Calculated properties

At the MACE-MPA-0 (machine-learned potential) level, In4PSb3 (space group Pmm2) (+2.4% uniaxial strain along [001]) shows a V/N of 34 Å^3/atom.
According to LAK, CoCu (space group P-6m2) (remark: doubtful: it includes the strain energy of another functional's geometry) has an enthalpy of formation of 0.1 eV atom⁻¹.